Calculated properties

- Nb2Ni3Pt10 [C2/m], (001) surface, no spin: PBE surface energy 1.2 J/m²